{"compound": "HfTiO4 (hafnium titanate)", "space_group": "P2_12_12, #18", "system": "(0 1 0) surface, t_film = 10.1 Å", "method": "PBEsol", "⟨d_NN⟩ [angstrom]": 1.890, "extent of the slab's atomic coordinates along the surface normal [angstrom]": 9.263, "minimum interatomic distance [angstrom]": 1.799}
{"compound": "tetragonal silicon(IV) sulfide(1 1 0) slab", "space_group": "I-42d, #122", "system": "t_film = 12.0 Å", "method": "PBE+D3(BJ)", "remark": "doubtful: it includes the strain energy of another functional's geometry", "γ_surf [J m⁻²]": 0.75}
{"compound": "WGeSi", "space_group": "Cmcm, #63", "method": "r2SCAN", "near-Fermi-level density of states (DOS, window half-width ≈ 0.2 eV) [states/eV per atom]": 0.116}
{"compound": "face-centered cubic nickel(1 1 0) slab", "system": "t_film = 9.8 Å", "method": "PBE", "remark": "doubtful: it includes the strain energy of another functional's geometry", "γ_surf [J m⁻²]": 2.26, "expt.": "Ni (Fm-3m): mean surface energy = 1.86 J/m²"}
{"compound": "Ga (elemental gallium)", "space_group": "R-3m, #166", "system": "(0001) surface, t_film = 18.4 Å", "method": "r2SCAN", "E_vac − E_F [eV]": 4.61, "expt.": "Ga (Cmce): work function = 4.16 eV (mean of literature values, surface cleanliness less certain)"}
{"compound": "P2Te3(0 1 0) slab", "space_group": "Pnma, #62", "system": "t_film = 3.8 Å", "method": "HSE06", "EA [eV]": 3.54}
{"compound": "Ga3Au2Pt", "space_group": "C2, #5", "method": "RPBE", "remark": "doubtful: it includes the strain energy of another functional's geometry", "mixing energy relative to AuGa and PtGa in the Amm2 structure [meV atom⁻¹]": 21.73}
{"compound": "ZrTiO4 (zirconium titanate)", "space_group": "I-4m2, #119", "method": "PET-MAD-S 1.6 (machine-learned potential)", "volume [Å3/atom]": 12.9}
{"compound": "Tl3Th(1 1 1) slab", "space_group": "Pm-3m, #221", "system": "t_film = 8.2 Å", "method": "PBEsol", "γ_surf [J m⁻²]": 0.86}
{"compound": "ZnCd4Se5", "space_group": "Cm, #8", "method": "PBE", "remark": "doubtful: it includes the strain energy of another functional's geometry", "ΔH_f [eV/atom]": -0.62}
{"compound": "Ti4CN3", "space_group": "P4/mmm", "system": "neutral C vacancy, 32-atom cell, from the pure elements", "method": "PBE", "defect formation enthalpy ΔH_f [eV]": 0.88}
{"compound": "KNaTa2O6", "space_group": "R3", "method": "HSE06@PBE", "theoretical band gap [eV]": 6.39}
{"compound": "B20 osmium monosilicide", "system": "Si(Os)^{×}, 32-site supercell", "method": "PBEsol", "remark": "doubtful: the moment doesn't fit the electron count, so bands are partly filled on this k-mesh", "net μ_spin per cell [μB]": 0.763, "maximum atom-resolved spin moment [μB]": 0.057}
{"compound": "Cd4S3Se(11-20) slab", "space_group": "P3m1, #156", "system": "t_film = 6.4 Å", "method": "PBE", "⟨d_NN⟩ [angstrom]": 2.521, "extent of the slab's atomic coordinates along the surface normal [angstrom]": 4.751, "minimum interatomic distance [angstrom]": 2.469}
{"compound": "NiCu(1 1 0) slab", "space_group": "P4/mmm, #123", "system": "t_film = 7.0 Å", "method": "PBE", "remark": "doubtful: it includes the strain energy of another functional's geometry", "γ_surf [J m⁻²]": 1.82}
{"compound": "AgCo3(1 0 0) slab", "space_group": "Pmmn, #59", "system": "t_film = 4.1 Å", "method": "PBEsol", "γ_surf [J m⁻²]": 1.78}
{"compound": "MoHfSe2Te2", "system": "free-standing 2D crystal", "method": "PBEsol", "near-Fermi-level density of states (DOS, window half-width ≈ 0.4 eV) [states/eV per atom]": 0.605}
{"compound": "SrBaNF(11-20) slab", "space_group": "R3m, #160", "system": "t_film = 5.8 Å", "method": "PBEsol", "⟨d_NN⟩ [angstrom]": 2.434, "extent of the slab's atomic coordinates along the surface normal [angstrom]": 4.039, "minimum interatomic distance [angstrom]": 2.328}
{"compound": "Ta2VCN2", "space_group": "Amm2", "system": "(010) surface, 17.8 Å film", "method": "LDA", "γ_surf [J m⁻²]": 3.93}
{"compound": "Zn5SSe2Te2", "space_group": "R3m, #160", "method": "SevenNet-0+D3(BJ) (machine-learned potential)", "remark": "without LO-TO splitting", "highest Γ-point phonon frequency [1/cm]": 276}
{"compound": "NiPd2IrSi2", "space_group": "P3m1, #156", "method": "PET-OMat-S (machine-learned potential)", "ΔH_f [eV/atom]": -0.50}
{"compound": "Fe2AsCl", "space_group": "P4mm", "system": "sheet, 1 layer", "method": "rev-vdW-DF2", "near-Fermi-level density of states (DOS, window half-width ≈ 0.2 eV) [states/eV per atom]": 0.470, "electron spin polarization in an energy window around E_F [%]": 38.77, "maximum atom-resolved spin moment [μB]": 2.305}
{"compound": "Al3BP4(0 1 0) slab", "space_group": "Cm, #8", "system": "t_film = 7.4 Å", "method": "PBE", "EA [eV]": 3.97}
{"compound": "Nb3Ta2ZrN6", "space_group": "Amm2, #38", "system": "O(N) (next to 3 Nb, 2 Ta and 1 Zr), O doping level: 16.7%", "method": "LAK", "near-Fermi-level density of states (DOS, window half-width ≈ 0.4 eV) [states/eV per atom]": 0.171}